Computed values

Fe6Ir2RhAu3 in C2/m / PET-OMat-S (machine-learned potential) / shear modulus (Hill average) 74.35 GPa / Young's modulus (Hill average) 193.3 GPa / highest zone-centre vibration of the computed cell 234.4 cm⁻¹ / energy of mixing from Fe2RhAu and Fe2IrAu in the P4/mmm structure -1.922 meV/atom / Poisson's ratio (Hill average) 0.300 / longitudinal speed of sound in a polycrystal 4.343 km/s
In₂AlBAs₄ in Amm2, no. 38, external pressure of 3 GPa / PBEsol / volume 22 Å³ per atom
Hf2ScN in P63/mmc, -1.2% uniaxial strain along [11-20] / r2SCAN / lowest optical phonon at the zone centre (negative if imaginary) 39.98 cm⁻¹
Cd₃HgZnSTe₄ in Cm, no. 8 / MACE-MPA-0 (machine-learned potential) / bulk modulus 37 GPa